{"formula": "ordered Ge2.5Si1.5C", "sg": "Imm2", "xc": "DFT-PBEsol", "calculated band-gap energy [eV]": 0.0}
{"formula": "ordered Mg0.4Hg0.4Zn0.2S", "sg": "Cm", "xc": "DFT (LDA)", "calculated largest Eg near the Fermi energy [eV]": 0.934, "calculated E_gap (HOMO-LUMO) [eV]": 0.934}
{"formula": "Na4FeO3", "sg": "Cc", "case": "neutral H interstitial, 48-atom cell", "xc": "DFT (r2SCAN)", "net spin magnetization integrated over the cell [Bohr magnetons]": 23, "maximum site-projected spin moment [Bohr magnetons]": 3.481}
{"formula": "ScHfIrCu", "sg": "F-43m", "xc": "r²SCAN+D3(BJ)", "calculated band-gap energy [eV]": 0.0}
{"formula": "(010) Pb3S2Se surface", "sg": "P2_1/m", "case": "slab thickness = 4.2 Å", "xc": "WC", "valence band maximum below the vacuum level [eV]": 4.7}
{"formula": "CrRh7", "sg": "Fm-3m", "case": "Mn on the Cr site (Mn_Cr), 1 of 4 replaced", "xc": "DFT-PBEsol", "average DOS within approximately ±0.4 eV of the Fermi level [states/eV per atom]": 1.135, "spin polarization P close to the Fermi level [%]": 14.55, "maximum site-projected spin moment [Bohr magnetons]": 3.425}
{"formula": "ordered Hf0.5Ti1.5Pd", "sg": "P4mm", "case": "neutral Pd vacancy defect (Vac_Pd) (8-fold site), 24-atom supercell", "xc": "DFT (r2SCAN)", "average DOS within approximately ±0.4 eV of the Fermi level [states/eV per atom]": 0.798}
{"formula": "ordered In3Se3.75S0.25", "sg": "R3m", "xc": "DFT (LDA)", "average DOS within approximately ±0.4 eV of the Fermi level [states/eV per atom]": 0.182}
{"formula": "YIrBi", "sg": "P31m", "case": "neutral Y self-interstitial (Y_i), 27-atom supercell", "xc": "DFT-PBEsol", "average DOS within approximately ±0.4 eV of the Fermi level [states/eV per atom]": 0.449}
{"formula": "CTa2", "case": "(11-20)-oriented film, thickness ≈ 8 Å, Nb substituted for the outermost Ta", "xc": "DFT (r2SCAN)", "E_vac − EF [eV]": 3.3}
{"formula": "W3MoS3Te5", "sg": "P1", "case": "neutral Te vacancy (site 3 of 5), 24-atom cell", "xc": "hybrid DFT (HSE06)", "calculated largest Eg near the Fermi energy [eV]": 0.214, "calculated E_gap (HOMO-LUMO) [eV]": 0.214}
{"formula": "BaZnP", "sg": "C2/m", "case": "(110) surface, 11.7 Å film", "xc": "r²SCAN+SOC", "surface formation energy [J/m^2]": 0.8}
{"formula": "(100) SrPdRuGe2 surface", "sg": "I-4m2", "case": "slab thickness = 4.2 Å", "xc": "r²SCAN+SOC", "remark": "doubtful: it includes the strain energy of another functional's geometry", "surface formation energy [J/m^2]": 1.3}
{"formula": "alpha-SrSiO3", "sg": "C2/c", "xc": "vdW-DF-cx", "calculated largest Eg near the Fermi energy [eV]": 4.782, "calculated E_gap (HOMO-LUMO) [eV]": 4.782}
{"formula": "(010) CaMg2Ir surface", "sg": "Cmcm", "case": "slab thickness = 10.2 Å", "xc": "hybrid DFT (HSE06)", "calculated band-gap energy [eV]": 0.0}
{"formula": "Rh3Ge2", "sg": "P-3m1", "case": "Al substituting for Ge, 1 in 12", "xc": "hybrid DFT (HSE06)", "remark": "doubtful", "average DOS within approximately ±0.4 eV of the Fermi level [states/eV per atom]": 0.263}
{"formula": "Sc5Si2Sb", "sg": "Fmmm", "case": "neutral antisite Si on the Sb sublattice (Si_Sb), vs. pure elements, 32 atoms/cell", "xc": "DFT-PBEsol", "defect formation enthalpy ΔHf [eV]": 0.6}
{"formula": "Sc8Se3S4", "sg": "C2/m", "case": "neutral Sc vacancy defect (Vac_Sc) (next to 3 S and 2 Se), 30-atom supercell", "xc": "r²SCAN+SOC", "average DOS within approximately ±0.4 eV of the Fermi level [states/eV per atom]": 0.483}
{"formula": "Si4GeSn3", "sg": "R3", "xc": "DFT (r2SCAN)", "average DOS within approximately ±0.4 eV of the Fermi level [states/eV per atom]": 0.244}
{"formula": "(110) LaZnAl surface", "sg": "C2/m", "case": "slab thickness = 7.9 Å", "xc": "DFT (LDA)", "remark": "doubtful: it includes the strain energy of another functional's geometry", "surface formation energy [J/m^2]": 1.4}
{"formula": "ordered RbO2I0.75Cl0.25", "sg": "Imm2", "xc": "DFT (r2SCAN)", "remark": "doubtful: two programs disagree under PBEsol", "formation enthalpy [eV atom⁻¹]": -0.9}
{"formula": "Sn3SbBi3", "sg": "P-1", "case": "neutral Sn vacancy (site 2 of 3), 28-atom cell, from the pure elements", "xc": "hybrid DFT (HSE06)", "remark": "doubtful: it includes the strain energy of another functional's geometry", "defect formation enthalpy ΔHf [eV]": 0.4}
{"formula": "WTiMo2Se7S", "sg": "P1", "case": "far configuration", "xc": "HSE06+D3(BJ)", "average DOS within approximately ±0.4 eV of the Fermi level [states/eV per atom]": 0.223}
{"formula": "(110) zircon-type ScVO4 surface", "sg": "I4_1/amd", "case": "slab thickness = 4.8 Å", "xc": "BLYP", "valence band maximum below the vacuum level [eV]": 7.4}